Simulation summary

IrF6 adsorbed on Ir(111) precovered with 21.3 B per nm², 1.03 nm² cell
functional: rev-vdW-DF2
remark: the surface itself rearranges; an adsorbed state may be short-lived; the search may have missed a lower arrangement of the layer
nearest-neighbour Ir_ads–B_surf distance: 2.62 Å
nearest-neighbour F_ads–B_surf distance: 1.41 Å
longest Ir-F bond length in the adsorbate: 2.27 Å

wurtzite BeO with Zn on 50% of the cation sites, stress-free, one quasi-random Be24Zn24O48 cell, lowest unconstrained path found for polarization reversal in 48 formula units
functional: HSE06 on r2SCAN+rVV10 geometries
remark: not checked against measurements
energy barrier to polarisation reversal, ΔE_b: 47.7 meV per formula unit

anosovite-type tritantalum pentanitride, gadolinium replacing tantalum, on the 4c site with 6 N neighbours at a mean 2.08 Å
functional: DFT (r2SCAN)
remark: a lower state may be missing
number of unpaired non-4f electrons (q = 0): 0.0
number of unpaired non-4f electrons (q = -2): 0.0

amorphous 1:1:4 indium-gallium-zinc oxide, O atom (bonded to 1 Ga and 2 Zn; 2.59 Å from the defect) at an O vacancy holding one H (charge -1; as H on metal; the missing O was bonded to 1 In and 2 Zn; nearest metals Zn at 1.6 Å, Zn at 1.8 Å, In at 1.8 Å, Zn at 2.8 Å and In at 2.9 Å)
functional: HSE06 on r2SCAN geometries
remark: such values missed their lab check; a learned potential made the glass; metals trap two of the electrons, and in HSE06 such forms are almost never as stable as charge +1
NQCC C_Q for ¹⁷O: 4.36 MHz

gas-phase proton-transfer reaction SiH(CH3)3 + CH3CH2OH → Si(CH3)3(OCH2CH3) + H2
functional: ωB97X-D3(BJ)
first reactant's reacting Si–H bond length: 1.49 Å
MBO of the reacting Si–H bond in reactant 1: 0.94
Hirshfeld charge q_Si in reactant 1: 0.36 e
second reactant's reacting H–O bond length: 0.96 Å
Mayer bond order in reactant 2 of the H–O bond involved in the reaction: 0.98

pristine β-Ga2O3(010), Hf atom (bonded to 4 Cl, and to 2 O of the surface) of intact adsorbed HfCl4, coverage 0.73 per nm²
functional: r2SCAN on r2SCAN+rVV10 geometries
remark: the surface is metastable, as it has a lower form; at best metastable, as a reacted form is lower; a bond of the surface opens
atoms-in-molecules (AIM) charge on Hf in the ground state: 2.46 e
Bader charge on Hf in the core-hole state, including the charge of the hole: 2.49 e
screening electrons gained by the adsorbate with the core hole (Bader count, which overstates charge transfer): 0.40

titanium(IV) carbide (TiC) in Fm-3m, Cl bound to the Ti vacancy
functional: DFT (r2SCAN)
remark: not checked against measurements; the lowest interstitial has a host atom off its site, which may take a high barrier to reach; the lone vacancy reconstructs, with host C displaced off the lattice sites
base-10 logarithm of the number of vacancies per host atom needed to bind half of the chlorine atoms at 100 °C: -56.1
base-10 logarithm of the number of vacancies per host atom needed to bind half of the chlorine atoms at 400 °C: -30.6
base-10 logarithm of the number of vacancies per host atom needed to bind half of the chlorine atoms at 800 °C: -18.8

bare α-Al2O3(1-102) slab, ordered monolayer of the sulfonic acid C4H10O3S (R-SO3H → RSO3* + H*, R = butyl, H* on a surface anion)
functional: BEEF-vdW on rev-vdW-DF2 geometries
remark: not checked against measurements; a small difference, which magnifies errors
energy change per molecule added on taking the packing density from 2.74 to 4.11 per nm² (negative if energy is released): -3.3 eV

otherwise H-passivated (11-20) surface of 4H-SiC, band of the bend of SiH bonded to three C (mixed with the Si-C stretch of C bonded to four Si; the highest in wavenumber of 3 such; one mode per cell) at the reacting site after the step SiH4(g) → SiH3* + H* (at two bonded surface atoms (bare Si and bare C)), 1.1 nm² cell
functional: r2SCAN+rVV10
remark: not checked against measurements; the product may have lower forms
IR intensity per cell with the field normal to the surface: 70 km/mol

diamond-cubic germanium in Fd-3m, tantalum substitutional, charge +1, Ta relaxed off the site, like an interstitial beside a vacancy, no free-carrier scattering
functional: PBEsol (partly with r2SCAN force constants) + T-matrix and Boltzmann transport
remark: the same calculation in r2SCAN missed its lab check on dopants that give free carriers; rough, as it's largely extrapolated to long waves; from a small supercell, whose images affect the defect strongly; the host's gap nearly or wholly closes in this functional; the force constants are rough; sensitive to a small gap between the defect's levels
κ_ph (T = 300 K, n_def = 1 × 10²¹ cm⁻³): 6.93 W/(m K)

diamond cubic Si in Fd-3m, Ga on Si's site next to interstitial Ni, charge 0, spin 1/2, about Cs symmetry
functional: r2SCAN on HSE06 geometries
summed spin population Σρ(Ga): 0.10 electrons
summed spin population Σρ(Ni): 0.25 electrons
summed spin population Σρ(Si): 0.65 electrons

hydroxylated (0001) slab of wurtzite ZnO (bridging OH: 5.6 nm⁻²), I atom (bonded to Si; accepting an H bond from O) of intact adsorbed SiH2I2, coverage 0.92 per nm²
functional: r2SCAN on r2SCAN+rVV10 geometries
remark: the slab has an unscreened polarization field; at best metastable, as a reacted form is lower; a bond of the surface opens
atoms-in-molecules (AIM) charge on I in the ground state: -0.61 e
Bader charge on I in the core-hole state, including the charge of the hole: 0.08 e
screening electrons gained by the adsorbate with the core hole (Bader count, which overstates charge transfer): 0.18